Computed values

Ni4BC (P4/mmm) by PET-OMat-S (machine-learned potential) -> isotropic shear modulus μ (Hill approximation) 75.42 GPa, Hill Young's modulus EH 205.0 GPa, C11 353.3 GPa, C12 270.6 GPa, C13 102.6 GPa, C33 519.9 GPa
pyrite-type GeN2 (Pa-3), at 15 GPa by HSE06 -> computed smallest valence-to-conduction band gap at the same k-point 5.055 eV
CdCu2GeSeTe3 (Cm), +1.5% biaxial strain in the (001) plane by optB86b-vdW -> density of states within about 0.2 eV of the Fermi energy 0.052 states/eV per atom
Bi2O2Te (I4/mmm), +2% uniaxial strain along [001] by r2SCAN (remark: without LO-TO splitting) -> highest Γ-point phonon frequency 395 1/cm